Computed values

C54-TiSi₂(111) surface step SiHCl₃(a) → SiHCl₂(a) + Cl(a) (Si-terminated, 8.8 CH₃/nm² preadsorbed), cell cross-section 1.36 nm^2; r2SCAN+rVV10//rev-vdW-DF2 (remark: the same calculation in rev-vdW-DF2 missed its lab check on clean surfaces' barriers; the surface itself rearranges; the layer rearranges into a higher form than its reference, and a lower one may exist; may include a further rebuilding of the surface; a lower path may have been missed); activation barrier from the adsorbed reactant: 2.36 eV; energy of the transition state relative to the gas-phase reactant: 1.96 eV
Al–acac cleavage in Al(N(CH₃)₂)(acac)* forming Al(N(CH₃)₂)* and acac* on the Al/Ru-terminated (110) surface of RuAl, acac: acetylacetonate; rev-vdW-DF2 (remark: this method missed its lab check; DFT didn't follow the whole path); activation barrier from the adsorbed reactant: 1.03 eV
surface reaction SiH₃N(CH₃)₂* → N(CH₃)₂* + SiH₃* over Si-terminated tetragonal WSi₂(112) pre-covered by 4.8 adsorbed CH₃ per square nanometre, cell cross-section 1.24 nm^2; rev-vdW-DF2 (remark: this method missed its lab check on clean surfaces' barriers; the layer rearranges into a higher form than its reference, and a lower one may exist); activation barrier from the adsorbed reactant: 1.04 eV; energy of the transition state relative to the gas-phase reactant: 0.74 eV
the reaction HCHO* → HCO* + H* on Ir(111) precovered with 3.1 acac per nm², 1.61 nm² cell, acac: acetylacetonate; rev-vdW-DF2 (remark: this method missed its lab check on clean surfaces' barriers; the layer rearranges into a higher form than its reference, and a lower one may exist; the layer has a lower arrangement that the search missed; the search may have missed a lower arrangement of the layer; the saddle is mainly another motion than the bond's breaking); activation barrier from the adsorbed reactant: 0.10 eV
reaction Hf(CH3O)(MeCp)2(CH3)(NH)* → Hf(CH3O)(MeCp)2(CH3)* + NH* on Hf/N-terminated HfN(100); r2SCAN+rVV10//rev-vdW-DF2 (remark: the same calculation in rev-vdW-DF2 missed its lab check); activation barrier from the adsorbed reactant: 1.71 eV
CH₃COH* dissociation to CH₃CO* + H* at the (111) surface of platinum; optB88-vdW//rev-vdW-DF2 (remark: the same calculation in rev-vdW-DF2 missed its lab check); activation barrier from the adsorbed reactant: 0.21 eV
scission of surface-bound Al(CH₃)Cl into surface-bound AlCl and CH₃ on Rh(100); r2SCAN+rVV10//rev-vdW-DF2 (remark: the same calculation in rev-vdW-DF2 missed its lab check; the saddle is mainly another motion than the bond's breaking); activation barrier from the adsorbed reactant: 0.18 eV
dissociation of surface-bound SiIOC(CH₃)(CHC(CH₃)(O)) into surface-bound acetylacetonate (acac) and SiI on Ni/Si-terminated NiSi(010) (axes b < a < c), acac: acetylacetonate; rev-vdW-DF2 (remark: this method missed its lab check); activation barrier from the adsorbed reactant: 0.03 eV
CH₃CH₂I* decomposition to CH₃CHI* + H* over Mo(110) in the presence of coadsorbed ethylcyclopentadienyl (EtCp) at 2.3 nm⁻², cell cross-section 1.75 nm^2; optB88-vdW//rev-vdW-DF2 (remark: the same calculation in rev-vdW-DF2 missed its lab check on clean surfaces' barriers; a reactant or product has no intact minimum; further bonds break past the saddle); activation barrier from the adsorbed reactant: 1.18 eV
elementary step CH₃CH₂I* → CH₃CHI* + H* on O-covered Ru(0001) with 9.8 preadsorbed O atoms per nm², cell cross-section 1.02 nm^2; RPBE//rev-vdW-DF2 (remark: the layer rearranges into a higher form than its reference, and a lower one may exist); activation barrier from the adsorbed reactant: 1.79 eV; reverse activation barrier from the separately adsorbed products: 0.72 eV
CH₃CH(CH₃)CH₃* → CH₃CH(CH₂)CH₃* + H* on the Al-terminated Ni₂Al₃(101̄1) surface; rev-vdW-DF2 (remark: this method missed its lab check); activation barrier from the adsorbed reactant: 1.20 eV; energy of the transition state relative to the gas-phase reactant: 0.80 eV
reaction CO* → C* + O* on Al/Cu-terminated η2-CuAl(001) (axes b < c < a); RPBE//rev-vdW-DF2 (remark: the surface itself rearranges); activation barrier from the adsorbed reactant: 1.28 eV; energy of the transition state relative to the gas-phase reactant: 0.82 eV